DFT results

| Compound | Space group | System | expt. | Method | Remark | Result |
|---|---|---|---|---|---|---|
| La₂PSe | P4/mmm | in the La₂AsSe lattice | - | LDA | - | calculated band gap 0.00 eV |
| Ti-Nb-Au compound TiNbAu | P4/nmm | - | - | optB86b-vdW | - | calculated band gap 0.00 eV |
| VTi₂C₂Si | P6₃mc | - | - | PBEsol | - | volume 11.2 Å³/atom |
| Pb₇Se₅Te₂ | R3̄m | - | - | PET-MAD-S 1.6 (machine-learned potential) | - | shear modulus (Hill average) 21.58 GPa; Young's modulus (Hill average) 55.71 GPa; elastic constant C11 71.65 GPa; elastic constant C12 25.00 GPa; elastic constant C13 36.36 GPa; elastic constant C33 60.74 GPa |
| ordered Al₀.₅Ga₀.₅N | R3m | (0001) plane strained biaxially by +1.6% | - | LDA | - | energy relative to the unstrained cell 7.697 meV/atom; mean in-plane stress, positive in tension 7.427 GPa |
| VNb5N3 | Cm | - | - | PBEsol | - | phonon-limited resistivity at 300 K 29.3 μΩ cm |
| Zr2TaMo3 | P2/m | - | - | LAK | - | density of states within about 0.2 eV of the Fermi level 0.993 states/eV per atom |
| ZrAlCN | R3m | - | - | r2SCAN | - | energy of formation -0.93 eV/atom |
| La4SnGe3 | Cm | -3% biaxial strain in the (010) plane | - | PBEsol | - | density of states within about 0.2 eV of the Fermi level 0.979 states/eV per atom; energy relative to the unstrained cell 22.11 meV/atom; mean in-plane stress, positive in tension -4.258 GPa |
| Ir-Pd-Cu-Al compound IrPdCuAl | F4̄3m | - | - | r2SCAN | - | energy of formation -0.53 eV/atom |
| AlB₂N₂P | I4̄m2 | - | - | r2SCAN | - | mean electron mass 0.35 m_e |
| zirconium niobium tungsten germanide (ZrNbW₂Ge₂) | P4mm | - | - | r2SCAN | - | calculated band gap 0.00 eV |
| rubidium yttrium scandium sulfide (Rb₂YScS₄) | P2/m | - | - | SevenNet-0 (machine-learned potential) | - | shear modulus (Hill average) 25.02 GPa; Young's modulus (Hill average) 63.58 GPa; highest zone-centre vibration of the computed cell 275.0 cm⁻¹; Poisson's ratio (Hill average) 0.271; longitudinal speed of sound in a polycrystal 4.834 km/s; transverse speed of sound in a polycrystal 2.710 km/s |
| indium gallium aluminum phosphide (In₂Ga₄AlP₇) | Imm2 | +2% strain applied along the [100] axis | - | r2SCAN | - | lowest optical phonon at the zone centre (negative if imaginary) 54.01 cm⁻¹; mean electronic relative permittivity 9.252; long-wavelength refractive index (mean over directions) 3.042 |
| AgBS₂ | I4̄2d | - | - | LAK | - | energy of formation -0.38 eV/atom |
| NbW4Mo | C2/m | +1.5% uniaxial strain along [010] | - | r2SCAN | - | lowest optical phonon at the zone centre (negative if imaginary) 151.8 cm⁻¹ |
| BaMg2Au2 | I4/mmm | - | - | PET-OMat-S (machine-learned potential) | without LO-TO splitting | top optical phonon 237 cm-1 |
| calcium gold antimonide (CaAuSb) | P6₃mc | +1.2% strain applied along the [11̄00] axis | - | r2SCAN | - | mean transverse strain -0.477 % |
| wurtzite SiC | - | -1.2% strain applied along the [11̄00] axis | unstrained SiC (cubic, F-43m): smallest direct gap = 6.0 eV (300 K) | WC | - | calculated smallest direct gap 3.888 eV |
| ZnBaOS | P6₃mc | - | - | r2SCAN | - | energy of formation -2.01 eV/atom |
| titanium phosphide (Ti₃P) | Pm3̄n | - | - | HSE06 | - | density of states within about 0.2 eV of the Fermi level 1.054 states/eV per atom |
| barium strontium yttrium oxide (Ba₂SrY₄O₉) | R3 | - | - | LDA | - | calculated band gap 3.45 eV |
| Cu2HgSnSe2Te2 | Fmm2 | -1% uniaxial strain along [010] | - | PBEsol | - | volume 26.7 Å³/atom |
| lead mercury zinc telluride (PbHg₃ZnTe₅) | R3m | - | - | SOGGA11 | - | energy of formation -0.29 eV/atom |
| BNbO₄ | I4̄ | in the BVO₄ lattice | - | HSEsol | - | calculated smallest direct gap 6.197 eV |
| B3 BeSe | - | - | - | LDA | - | volume 16.5 Å³/atom |
| magnesium cadmium zinc selenide (MgCdZn₃Se₅) | Imm2 | - | - | PET-MAD-S 1.6 (machine-learned potential) | - | lowest optical phonon at the zone centre (negative if imaginary) 40.01 cm⁻¹; mean lattice thermal conductivity at 300 K 7.952 W/(m K); mean lattice thermal conductivity at 300 K with a single isotope of each element 8.293 W/(m K) |
| ordered In₀.₂₅Ga₀.₅Al₀.₂₅ | R3̄m | - | - | PBEsol | - | energy of formation 0.07 eV/atom |
| Hf-Pd-Ag-Sn compound HfPdAgSn | F4̄3m | - | - | MS-PBEl | - | energy of formation -0.41 eV/atom |
| ordered Sr₀.₂₅Ca₀.₇₅Ge | Cm | +2% strain applied along the [100] axis | - | r2SCAN | - | longest distance from Ge to its first shell of neighbours 2.607 Å; mean transverse strain -0.437 % |
| Ge₃SeTe₂ | C2/c | - | - | LDA | doubtful: the gap is so narrow that the bands may be inverted | mean electron mass 0.12 m_e |
| ordered LiCl₀.₅Br₀.₅ | P4̄m2 | - | - | BLYP+D3 | - | calculated smallest direct gap 5.597 eV |